HISS gives a Si dangling bond (backed by three Si, a centre of the Pb family) near the interface of SiO$_2$/Si(001) (model 3) (Si side of interface 1, d = 0.9 Å) (remark: one site in one model; the same calculation in HSE06 failed its lab check) a U_eff (q = 0) of 1.12 eV. DD-PBE0 predicts that N occupying the oxygen site in a-InGaZnO$_4$ cooled from the melt at 3 K/ps (on O site, pre-defect bond distances to Ga/In/In = 1.84/2.06/2.12 Å) (remark: a learned potential made the glass; not checked against measurements, and a related check on crystals missed; a single hole may be bound too weakly; one site in one model) has an effective two-electron correlation energy (U_eff) of 0.32 eV. HSE06 gives a Si vacancy near the SiO$_2$-covered polar faces of 4H-SiC (0.7 Å into the 4H-SiC from interface 1, the Si face, (0001), of 4H-SiC against SiO2, at a site bonded to 3 C + 1 O) (remark: one site in one model; not converged with the cell's size; this method missed its lab check) a U_eff (q = -3) of 0.62 eV. HSE06 gives interstitial O in amorphous In-Ga-Zn oxide (In:Ga:Zn = 1:3:2) (at a site where it rests at charge 0 as a peroxide ion, with O bonded to Ga at 1.87 Å, Zn at 2.06 Å, Zn at 2.44 Å, and O bonded to Zn at 1.94 Å, Zn at 1.99 Å) (remark: a learned potential made the glass; not checked against measurements, and a related check on crystals missed; a single hole may be bound too weakly; one site in one model) an effective two-electron correlation energy (U_eff) of -1.33 eV. TASK gives an O vacancy near the interface of monoclinic HfO2(001) on amorphous SiO2 (0.2 Å into the monoclinic HfO2 from interface 1, at a site bonded to 2 Hf + 1 Si) (remark: one site in one model; the same calculation in HSE06 missed its lab check) a U_eff (q = 0) of 2.44 eV and a U_eff (q = -1) of 0.70 eV. r2SCAN predicts that O vacancy close to the GaN(0001)/Al$_2$O$_3$ interface (a-Al$_2$O$_3$/GaN(000$\bar{1}$) N-face, interface 2, 3.2 Å into the a-Al$_2$O$_3$, site bonded to 3 Al) (remark: one site in one model; includes a wider rearrangement of the stack; not converged with the cell's size; a lower structure may be missing; the same calculation in HSE06 missed its lab check) has a U_eff (q = +1) of 0.51 eV. r2SCAN gives interstitial O$_2$ in a-InGaZnO with In:Ga:Zn = 1:1:2 (site next to a void, relaxing at q = 0 to triplet O$_2$ with no O–metal bonds) (remark: a learned potential made the glass; not checked against measurements, and a related check on crystals missed; one site in one model) an effective two-electron correlation energy (U_eff) of 0.35 eV. HSE06 gives an interstitial O2 molecule in amorphous In-Ga-Zn oxide (In:Ga:Zn = 3:1:2) (at a site beside a void where it rests at charge 0 as a triplet O2 molecule, with O bonded to In at 2.59 Å, and O bonded to no metal) (remark: a learned potential made the glass; not checked against measurements, and a related check on crystals missed; one site in one model) an effective two-electron correlation energy (U_eff) of 0.30 eV. HISS predicts that interstitial O$_2$ in a-InGaZnO with In:Ga:Zn = 2:1:1 (site next to a void, relaxing at q = 0 to triplet O$_2$ with one O–Zn bond of 2.49 Å and no metal bond on the other O) (remark: a learned potential made the glass; not checked against measurements, and a related check on crystals missed; one site in one model) has an effective two-electron correlation energy (U_eff) of 0.44 eV. r2SCAN gives nitrogen substituting for oxygen in amorphous indium zinc oxide with In:Zn = 1:3 (former O site (originally 3 × Zn at 1.93/1.96/2.19 Å, 1 × In at 2.17 Å)) (remark: a learned potential made the glass; not checked against measurements, and a related check on crystals missed; a single hole may be bound too weakly; one site in one model) an effective two-electron correlation energy (U_eff) of -0.01 eV. r2SCAN gives N on O's site in amorphous Ga2O3 (at an O site originally bonded to Ga at 1.90 Å, Ga at 1.90 Å, Ga at 1.98 Å) (remark: a learned potential made the glass; not checked against measurements, and a related check on crystals missed; a single hole may be bound too weakly; one site in one model) an effective two-electron correlation energy (U_eff) of 0.77 eV. r2SCAN predicts that oxygen interstitial defect in amorphous In-Ga-Zn oxide of metal composition In:Ga:Zn = 3:2:1 (at a site where it rests at charge 0 as a peroxide ion, with O bonded to In at 2.35 Å, In at 2.38 Å, In at 2.44 Å, and O bonded to In at 2.13 Å, In at 2.17 Å, In at 2.43 Å) (remark: a learned potential made the glass; not checked against measurements, and a related check on crystals missed; a single hole may be bound too weakly; one site in one model) has an effective two-electron correlation energy (U_eff) of 0.05 eV. r2SCAN gives nitrogen substituting for oxygen in amorphous gallium zinc oxide with Ga:Zn = 1:5 (site average) (remark: a learned potential made the glass; not checked against measurements, and a related check on crystals missed; a single hole may be bound too weakly) an effective two-electron correlation energy (U_eff) of 0.59 eV. HSE06 gives oxygen interstitial defect in amorphous In-Ga-Zn oxide of metal composition In:Ga:Zn = 2:1:2 (peroxide site, distances for charge 0: r(Zn–O_a) = 1.94, 1.95 Å, r(Ga–O_b) = 1.90 Å, r(Zn–O_b) = 2.10 Å) (remark: a learned potential made the glass; not checked against measurements, and a related check on crystals missed; a single hole may be bound too weakly; one site in one model) an effective two-electron correlation energy (U_eff) of -1.24 eV. HSE06 gives a Ge_2Si≡Ge• centre near the interface of SiO$_2$ on relaxed Si$_{0.25}$Ge$_{0.75}$(001) (d$_{int}$ = 0.5 Å (in Si$_{0.25}$Ge$_{0.75}$, from interface #2)) (remark: one site in one model; this method failed its lab check on Si and SiC) a U_eff (q = 0) of 0.74 eV. r2SCAN gives O vacancy close to the GaN(1$\bar{1}$00)/SiO$_2$ interface (interface 2, depth 4.3 Å into a-SiO$_2$, 2 silicon neighbors) (remark: one site in one model; not converged with the cell's size; the same calculation in HSE06 missed its lab check) a U_eff (q = +1) of -0.72 eV. DD-PBE0 predicts that the nitrogen-on-oxygen substitutional defect in amorphous indium-gallium-zinc oxide (In:Ga:Zn molar ratio of 4:1:1) (original O-site coordination: 1 Ga + 3 In at 2.07, 2.18, 2.19 and 2.20 Å, respectively) (remark: a learned potential made the glass; not checked against measurements, and a related check on crystals missed; a single hole may be bound too weakly; one site in one model) has an effective two-electron correlation energy (U_eff) of 0.19 eV. DD-PBE0 gives a single O$_2$ molecule in an interstitial position in amorphous 5:1 In-Zn oxide (at a site beside a void where it rests at charge 0 as a triplet O2 molecule, with O bonded to In at 2.37 Å, In at 2.44 Å, and O bonded to no metal) (remark: a learned potential made the glass; not checked against measurements, and a related check on crystals missed; one site in one model; includes a lasting rearrangement of the glass) an effective two-electron correlation energy (U_eff) of 0.62 eV. r2SCAN gives O_i in a-In-Zn-O (In:Zn = 1:1) (site forming a peroxide in charge state 0, one O bonded to Zn (2.02 Å) and In (2.24 Å), the other to two In (2.19 and 2.32 Å)) (remark: a learned potential made the glass; not checked against measurements, and a related check on crystals missed; a single hole may be bound too weakly; one site in one model; includes a lasting rearrangement of the glass) an effective two-electron correlation energy (U_eff) of -0.64 eV. DD-PBE0 predicts that N on O's site in amorphous In-Ga oxide (In:Ga = 2:1) (at an O site originally bonded to Ga at 1.90 Å, In at 2.14 Å, In at 2.20 Å, In at 2.43 Å) (remark: a learned potential made the glass; not checked against measurements, and a related check on crystals missed; a single hole may be bound too weakly; one site in one model) has an effective two-electron correlation energy (U_eff) of -0.23 eV.